CaGd3Cd12 (P-6m2) by PET-OMat-S (machine-learned potential) => arithmetic mean of the Voigt and Reuss shear moduli 15.66 GPa, aggregate Young's modulus Y (VRH) 42.30 GPa, C11 61.73 GPa, C12 42.15 GPa, C13 31.65 GPa, C33 94.63 GPa
Mn1 Pt1 (P4/mmm, No. 123), +1% (100) biaxial strain by DFT-PBEsol (remark: doubtful: the run may have ended in a false, metastable or unconverged electronic or spin state) => density of states within about 0.4 eV of the Fermi energy 0.621 states/eV per atom
Ag1 Bi1 Cu1 (I4/mmm, No. 139) by PBEsol+D3(BJ) => density of states within about 0.2 eV of the Fermi energy 0.394 states/eV per atom
Cu3 Pd2 (I4/mmm, No. 139) by DFT-r2SCAN => density of states within about 0.2 eV of the Fermi energy 0.272 states/eV per atom